Calculated properties

According to r²SCAN, the (100) surface plane of CoPd [C2/m, #12] (slab thickness = 17.4 Å) (remark: doubtful: it includes the strain energy of another functional's geometry) has an E_surf of 1.64 J m⁻².
According to PET-OMat-S (machine-learned potential), the (110) surface plane of CoCuNi [I4mm, #107] (slab thickness = 5.3 Å) has an E_surf of 2.23 J m⁻².
At the GGA-PBE level, the (100) surface plane of NiPdSi2 [Pmn21, #31] (slab thickness = 5.1 Å) (remark: doubtful: it includes the strain energy of another functional's geometry) shows an E_surf of 1.49 J m⁻².
At the GGA-PBE level, the (100) surface plane of palladium tetrafluoride [I41md, #109] (slab thickness = 6.6 Å) (remark: doubtful: it includes the strain energy of another functional's geometry) shows an E_surf of 0.59 J m⁻².
According to SevenNet-0 (machine-learned potential), the (100) surface plane of Cu2O3Sr [Pmmn, #59] (slab thickness = 4.0 Å) has an E_surf of 0.80 J m⁻².
At the SevenNet-l3i5 (machine-learned potential) level, the (10-10) surface plane of COSc2 [R-3m, #166] (slab thickness = 4.6 Å) shows an E_surf of 2.04 J m⁻².
At the PET-MAD-S 1.6 (machine-learned potential) level, the (11-20) surface plane of AlCu [P-6m2, #187] (slab thickness = 8.3 Å) shows an E_surf of 1.33 J m⁻².
According to MACE-MPA-0+D3(BJ) (machine-learned potential), the (010) surface of SnSiO4 [Cmmm] (12.9 Å film) has an E_surf of 1.47 J m⁻².
According to PBE+D3(BJ), the (10-10) surface of hexagonal InGaO3 [P63/mmc] (5.8 Å film) (remark: doubtful: it includes the strain energy of another functional's geometry) has an E_surf of 1.10 J m⁻².
At the revTPSS level, the (001) surface plane of rutile germania (slab thickness = 4.3 Å) (remark: doubtful: it includes the strain energy of another functional's geometry) shows an E_surf of 2.31 J m⁻².
According to GGA-PBE, the (110) surface of MgCuSn [F-43m] (11.0 Å film) has an E_surf of 0.83 J m⁻².
According to rev-vdW-DF2, the (110) surface plane of zinc-blende indium antimonide [F-43m, #216] (slab thickness = 6.9 Å) (remark: doubtful: it includes the strain energy of another functional's geometry) has an E_surf of 0.50 J m⁻².
According to GGA-PBE, the (001) surface plane of alpha-molybdenum disilicide (slab thickness = 11.7 Å) (remark: doubtful: it includes the strain energy of another functional's geometry) has an E_surf of 2.35 J m⁻².
At the PET-OMat-S (machine-learned potential) level, the (100) surface of Ga2PAs [P-4m2] (9.8 Å film) shows an E_surf of 0.63 J m⁻².
According to r²SCAN, the (11-20) surface plane of AsLi2PZn2 [R3m, #160] (slab thickness = 6.2 Å) (remark: doubtful: it includes the strain energy of another functional's geometry) has an E_surf of 0.64 J m⁻².
At the vdW-DF2 level, the (110) surface plane of full-Heusler Co2MnSi (slab thickness = 7.9 Å) (remark: doubtful: it includes the strain energy of another functional's geometry) shows an E_surf of 1.75 J m⁻².
At the PET-OMat-S (machine-learned potential) level, the (100) surface plane of Bi2CaMn [P4/nmm, #129] (slab thickness = 6.8 Å) (remark: not the ground state) shows an E_surf of 0.52 J m⁻².
As measured, Ni (Fm-3m) has a mean surface energy of 2.28 J/m² (crystal-vapor). According to GGA-PBEsol, the (111) surface plane of γ-nickel (slab thickness = 8.0 Å) has an E_surf of 2.29 J m⁻².
At the PET-OMat-S+D3(BJ) (machine-learned potential) level, the (110) surface of CaB6 [Pm-3m] (11.7 Å film) shows an E_surf of 3.19 J m⁻².
According to r2SCAN+rVV10, the (111) surface plane of Al3Ni [Pm-3m, #221] (slab thickness = 6.7 Å) (remark: doubtful: it includes the strain energy of another functional's geometry) has an E_surf of 0.97 J m⁻².
According to DFT-LDA, the (010) surface plane of ClNOs2P2 [Pc, #7] (slab thickness = 16.8 Å) has an E_surf of 0.61 J m⁻².
At the DFT-LDA level, the (100) surface plane of Pb2Pd [I4/mcm, #140] (slab thickness = 10.5 Å) (remark: doubtful: it includes the strain energy of another functional's geometry) shows an E_surf of 0.74 J m⁻².
According to r2SCAN+D3(BJ), the (11-20) surface plane of AlAsIn2P2 [P3m1, #156] (slab thickness = 4.2 Å) (remark: doubtful: it includes the strain energy of another functional's geometry) has an E_surf of 0.71 J m⁻².
At the vdW-DF-C09 level, the (11-20) surface of GeSb2Se4 [R-3m] (5.8 Å film) (remark: doubtful: it includes the strain energy of another functional's geometry) shows an E_surf of 0.37 J m⁻².
According to GGA-PBE, the (110) surface plane of CsCl-type cesium auride (slab thickness = 9.3 Å) has an E_surf of 0.13 J m⁻².
According to CHGNet 0.3.0 (machine-learned potential), the (010) surface plane of O5RuW [Amm2, #38] (slab thickness = 3.9 Å) has an E_surf of 0.36 J m⁻².
According to GGA-PBEsol, the (010) surface plane of PdPtSi2 [Pmn21, #31] (slab thickness = 11.1 Å) has an E_surf of 1.79 J m⁻².
According to GGA-PBEsol, the (10-10) surface of Ti3CN2 [P-3m1] (7.8 Å film) has an E_surf of 3.35 J m⁻².
According to GGA-PBE, the (110) surface plane of AgIO4 [I-42m, #121] (slab thickness = 3.7 Å) has an E_surf of 0.10 J m⁻².
According to GGA-PBE, the (11-20) surface plane of C2CrTi [R-3m, #166] (slab thickness = 4.4 Å) (remark: doubtful: it includes the strain energy of another functional's geometry) has an E_surf of 2.96 J m⁻².
At the GGA-PBE level, the (001) surface plane of lutetium tantalate [P2/c, #13] (slab thickness = 10.5 Å) shows an E_surf of 1.28 J m⁻².
At the GGA-PBE level, the (11-20) surface of LiGaS2 [R3m] (7.2 Å film) shows an E_surf of 0.03 J m⁻².